First-principles data

Task: estimate the HSE06 on r²SCAN geometries result for an In atom (neighbours O at 2.11, 2.12, 2.14, 2.23, 2.29 and 2.32 Å; nearest metal Ga at 3.07 Å; 5.43 Å from the defect) at an O vacancy (charge +1; the missing O was bonded to 3 In; nearest metals In at 2.1 Å, In at 2.3 Å, In at 2.4 Å, Ga at 3.6 Å and Zn at 3.7 Å) in low-density a-InGaZnO₄ model with ρ = 5.53 g·cm⁻³ (remark: a learned potential made the glass; this form is never the stable one in HSE06).
Answer: l = 0 component of the spin population in the atom's PAW augmentation sphere 0.004 electrons, n_p↑ − n_p↓ within the atomic PAW sphere 0.001 electrons and on-site d spin population (PAW sphere) 0.001 electrons